DFT results

Compound & System & Method & Remark & Result \\
\hline
the gas-phase dissociative ionization e⁻ + GaH2F → GaH2 + F⁺ + 2 e⁻ & - & PBE0-D3(BJ)//ωB97X-D3(BJ) & not checked against measurements & thermochemical onset at 0 K 22.94 eV \\
gaseous MoO2(NEt2) & name: (diethylamido)dioxomolybdenum & binary-encounter-Bethe (BEB) theory on Hartree-Fock orbitals with an ωB97M-V threshold & not checked against measurements; Hartree-Fock's electronic state may differ from DFT's & electron-impact ionization rate constant (Maxwellian EEDF, T_e = 2 eV) 3.1e-16 m³/s; electron-impact ionization rate constant (Maxwellian EEDF, T_e = 3 eV) 2.6e-15 m³/s; electron-impact ionization rate constant (Maxwellian EEDF, T_e = 5 eV) 1.9e-14 m³/s; electron-impact ionization rate constant (Maxwellian EEDF, T_e = 10 eV) 1.1e-13 m³/s \\
CuAu-ordered AlGaAs2 & Si interstitial defect (Si(i)), an ordered alloy & DD-RSH-CAM & a lower state may be missing; this method missed its lab check & ε(2+/0) − E_v 1.01 eV; E_c − ε(2+/0) 1.02 eV \\
K–Te pair (neutral atoms, isolated) & lowest electronic state found, classical scattering by the repulsive part of the potential, by centre-of-mass energy & scalar-relativistic LDA & not checked against measurements & transport cross section at 100 eV 4.83 Å²; transport cross section at 300 eV 2.86 Å²; transport cross section at 1000 eV 1.43 Å²; transport cross section at 3000 eV 0.703 Å² \\
InN & Si interstitial defect (Si(i)) & DFT-HSE06 & a further charge may be stable; a lower state may be missing; this method missed its lab check & upper limit of the stable charge-state range 4 e; q_min (lowest stable charge state) 0.00 e \\
amorphous HfO2 with 6.7 OH per nm² & (cyclopentadienyl)tris(dimethylamido)hafnium adsorbed on a full inhibitor layer of isopropanol (bound by iPrOH + OH* → C3H7O* + H2O; 5.0 per nm²), less one molecule per cell,, 1.19 nm² cell & r²SCAN+rVV10 & not checked against measurements; one patch of a glass that a learned potential made & E_ads of the molecule (negative = bound) -0.69 eV \\
Si vacancy near the interface of SiO2 on 4H-SiC(11-20) & 6.8 Å into the 4H-SiC from interface 2, at a site bonded to 4 C, Fermi level at the VBM of 4H-SiC, against Si & HISS & one site in one model; the defect moves or rebonds away from this site; not checked against measurements & formation energy for a defect charge of +2 4.15 eV; formation energy for a defect charge of +1 5.64 eV; formation energy for a defect charge of 0 7.98 eV \\
O vacancy occupied by a single H atom in amorphous In-Ga-Zn-O (In:Ga:Zn = 3:1:2) & charge +1, with H bonded to Zn at 1.67 Å, In at 1.95 Å, and 2.77 Å from the nearest O & DFT-r2SCAN & a learned potential made the glass; this method's wavenumbers just missed their lab check & highest-frequency H vibrational mode (harmonic) 1512 cm⁻¹; q_Bader(H) -0.46 e \\
fcc Ir(111)/ZrN(001)/fcc Ir(111) junction with 4 atomic layers of rock-salt ZrN & listed from the bottom up, matched at 5:3:5 surface cells, strained by up to 1.8%, each crystal's close-packed rows turned from the last one's by 14° then 14°, the two leads aligned & RPBE & the same calculation in r2SCAN missed its lab check; an idealized interface & adhesion energy between the ZrN and the upper Ir 2.20 J/m^2 \\
amorphous phase of InGaZnO4 (270 K/ps quench) & Ga atom (neighbours O at 1.82, 1.84 and 1.88 Å; nearest metal Zn at 3.00 Å; 1.6 Å from the defect) with the most spin in its sphere at an O vacancy (charge +1; the missing O was bonded to 1 Ga and 2 Zn; nearest metals Ga at 1.6 Å, Zn at 2.0 Å, Zn at 2.4 Å, Ga at 2.7 Å and Ga at 2.7 Å) & LAK on r²SCAN geometries & not checked against measurements; a learned potential made the glass; the isotropic part lacks core polarization; this form is never the stable one in HSE06 & A_iso(⁶⁹Ga) 2034 MHz; principal hyperfine parameter A_ii(⁶⁹Ga), smallest by absolute value 1961 MHz; ⁶⁹Ga hyperfine coupling A_yy (intermediate-magnitude principal value) 1963 MHz; gallium-69 principal hyperfine parameter A of largest magnitude 2179 MHz \\
polar o-phase of Hf0.5Zr0.5O2 (Pca2_1) with Ge substituting 6.25% of the cations and 1.56% of the O sites left vacant without charge compensation & stress-free, one quasi-random Hf15Zr15Ge2O63 cell, uniform polarization reversal through the tetragonal structure & DFT-r2SCAN & not checked against measurements; the tetragonal structure is distorted & transition-state energy for polarization switching, relative to the initial polar state 35.5 meV per formula unit; total energy change on polarization reversal with the dopant configuration frozen 21.3 meV per formula unit; P_s along c (ΔP/2) 41.2 μC/cm² \\
methylated amorphous SiO2 with 2.8 × 10¹⁴ Si-CH3/cm² and 1.4 × 10¹⁴ OH/cm² (SiOCH model) & inhibitor layer of (dimethylamino)trimethylsilane (bound by SiMe3(NMe2) + H* → SiC3H9* + C2H7N), 1.45 nm² cell & optB88-vdW//r²SCAN+rVV10 & r2SCAN+rVV10 missed its lab check on layers' densities and losses; another form might fill its gaps; one patch of a glass that a learned potential made; the slab may have a lower form & reaction energy per added molecule from 0 to 0.7 per nm² -1.09 eV; reaction energy per added molecule from 0.7 to 1.4 per nm² 0.16 eV \\